{"formula": "CdTi2C", "sg": "R-3m", "xc": "TASK", "reflectance at 589 nm [%]": 50.42, "real part of the complex refractive index at 589 nm": 3.034, "optical constant k at λ = 589 nm": 2.864, "real part of the complex refractive index at 193 nm": 1.334, "optical constant k at λ = 193 nm": 2.524}
{"formula": "MgMnSe2", "sg": "P4/nmm", "case": "2 + 2 superlattice", "xc": "HSE", "remark": "not the ground state", "calculated E_g [eV]": 1.35}